Simulation summary

formula; space group; functional; result
TaAlO4; P2/c; the study of doping limits (r2SCAN, against HSE06's band edges); "lowest Fermi level attainable by p-type doping, referenced to the VBM 1.88 eV; n-type doping limit below the conduction band minimum 0.43 eV"
monazite-type HoPO4; -; the study of doping limits (r2SCAN, against HSE06's band edges); "lowest Fermi level attainable by p-type doping, referenced to the VBM 1.35 eV; n-type doping limit below the conduction band minimum 2.22 eV"
AgCuZnSnTe4; I-4; the study of doping limits (r2SCAN+rVV10, against HSE06's band edges); "lowest Fermi level attainable by p-type doping, referenced to the VBM -0.04 eV; n-type doping limit below the conduction band minimum 0.562 eV"
Al2Te2Se; Imm2; the study of doping limits (r2SCAN+rVV10, against HSE06's band edges); lowest Fermi level attainable by p-type doping, referenced to the VBM 0.21 eV
Cu2GeTeS2; Cc; the study of doping limits (r2SCAN, against HSE06's band edges); "lowest Fermi level attainable by p-type doping, referenced to the VBM -0.39 eV; n-type doping limit below the conduction band minimum -0.018 eV"
TaAcO4; Cmc2_1; the study of doping limits (r2SCAN, against HSE06's band edges); lowest Fermi level attainable by p-type doping, referenced to the VBM 1.67 eV
ordered HgTe0.25S0.75; Pmn2_1; the study of doping limits (r2SCAN+rVV10, against HSE06's band edges); lowest Fermi level attainable by p-type doping, referenced to the VBM 0.07 eV
InAl2As3; Cc; the study of doping limits (r2SCAN+rVV10, against HSE06's band edges); "lowest Fermi level attainable by p-type doping, referenced to the VBM -0.35 eV; n-type doping limit below the conduction band minimum -0.13 eV"
SnK2Te3; Cmce; the study of doping limits (r2SCAN+rVV10, against HSE06's band edges); lowest Fermi level attainable by p-type doping, referenced to the VBM -0.06 eV
chalcopyrite SnMgP2; -; the study of doping limits (r2SCAN, against HSE06's band edges); "lowest Fermi level attainable by p-type doping, referenced to the VBM 0.65 eV; n-type doping limit below the conduction band minimum 0.18 eV"
GaAl4Sb5; R3m; the study of doping limits (r2SCAN, against HSE06's band edges); "lowest Fermi level attainable by p-type doping, referenced to the VBM -0.56 eV; n-type doping limit below the conduction band minimum -0.24 eV; doping limit (lesser of n-type and p-type) -0.56 eV"
BaGa2B2O7; Cmcm; the study of doping limits (r2SCAN, against HSE06's band edges); lowest Fermi level attainable by p-type doping, referenced to the VBM 1.40 eV
ZnTe; F-43m; the study of doping limits (r2SCAN+rVV10, against HSE06's band edges); "lowest Fermi level attainable by p-type doping, referenced to the VBM -0.62 eV; n-type doping limit below the conduction band minimum 0.517 eV"
Ag2GeS3; Cmc2_1; the study of doping limits (r2SCAN, against HSE06's band edges); lowest Fermi level attainable by p-type doping, referenced to the VBM -0.18 eV
ordered Sb2Te1.5Se1.5; R3m; the study of doping limits (r2SCAN+rVV10, against HSE06's band edges); "lowest Fermi level attainable by p-type doping, referenced to the VBM -0.25 eV; n-type doping limit below the conduction band minimum 0.15 eV"
zinc blende ZnSe; F-43m; the study of doping limits (r2SCAN, against HSE06's band edges); "lowest Fermi level attainable by p-type doping, referenced to the VBM -0.47 eV; n-type doping limit below the conduction band minimum -0.147 eV"
Ag2S3; Fdd2; the study of doping limits (r2SCAN, against HSE06's band edges); lowest Fermi level attainable by p-type doping, referenced to the VBM -0.44 eV
BeHg2Te3; Cc; the study of doping limits (r2SCAN+rVV10, against HSE06's band edges); "lowest Fermi level attainable by p-type doping, referenced to the VBM -0.44 eV; n-type doping limit below the conduction band minimum 0.33 eV"
GaYTeO6; P-31c; the study of doping limits (r2SCAN, against HSE06's band edges); lowest Fermi level attainable by p-type doping, referenced to the VBM 1.74 eV
SnGa4Sb2Te; I-42m; the study of doping limits (r2SCAN, against HSE06's band edges); "lowest Fermi level attainable by p-type doping, referenced to the VBM 0.10 eV; n-type doping limit below the conduction band minimum 0.367 eV"
AgMg2InS4; Pmn21; the study of doping limits (r2SCAN+rVV10, against HSE06's band edges); "lowest Fermi level attainable by p-type doping, referenced to the VBM 1.09 eV; n-type doping limit below the conduction band minimum 0.87 eV"
Be4CdTe5; I-4; the study of doping limits (r2SCAN+rVV10, against HSE06's band edges); "lowest Fermi level attainable by p-type doping, referenced to the VBM -0.71 eV; n-type doping limit below the conduction band minimum 0.896 eV"
HgMg2S3; Cc; the study of doping limits (r2SCAN+rVV10, against HSE06's band edges); "lowest Fermi level attainable by p-type doping, referenced to the VBM 0.49 eV; n-type doping limit below the conduction band minimum 0.10 eV"
TaSbO4; P-1; the study of doping limits (r2SCAN, against HSE06's band edges); lowest Fermi level attainable by p-type doping, referenced to the VBM 1.47 eV
hollandite TiO2; I4/m; the study of doping limits (r2SCAN, against HSE06's band edges); "lowest Fermi level attainable by p-type doping, referenced to the VBM 1.82 eV; n-type doping limit below the conduction band minimum 0.52 eV"
Sr2Ge; Fm-3m; the study of doping limits (r2SCAN, against HSE06's band edges); "lowest Fermi level attainable by p-type doping, referenced to the VBM -0.01 eV; n-type doping limit below the conduction band minimum -0.86 eV"
AlCdSbS; Pca2_1; the study of doping limits (r2SCAN, against HSE06's band edges); "lowest Fermi level attainable by p-type doping, referenced to the VBM 0.55 eV; n-type doping limit below the conduction band minimum 0.36 eV"
ordered Mg0.5Cd0.5Te; R3m; the study of doping limits (r2SCAN+rVV10, against HSE06's band edges); "lowest Fermi level attainable by p-type doping, referenced to the VBM 0.07 eV; n-type doping limit below the conduction band minimum -0.03 eV; doping limit (lesser of n-type and p-type) -0.03 eV"
In2Hg5S8; C2; the study of doping limits (r2SCAN, against HSE06's band edges); "lowest Fermi level attainable by p-type doping, referenced to the VBM 1.11 eV; n-type doping limit below the conduction band minimum -0.28 eV"
ordered ZnSe0.75S0.25; I-42m; the study of doping limits (r2SCAN+rVV10, against HSE06's band edges); "lowest Fermi level attainable by p-type doping, referenced to the VBM -0.46 eV; n-type doping limit below the conduction band minimum 0.01 eV; doping limit (lesser of n-type and p-type) -0.46 eV"
Hf3CeO8; P-1; the study of doping limits (r2SCAN, against HSE06's band edges); lowest Fermi level attainable by p-type doping, referenced to the VBM 1.32 eV
CuZn2GaS4; I-42m; the study of doping limits (r2SCAN+rVV10, against HSE06's band edges); "lowest Fermi level attainable by p-type doping, referenced to the VBM 0.35 eV; n-type doping limit below the conduction band minimum 0.91 eV; doping limit (lesser of n-type and p-type) 0.35 eV"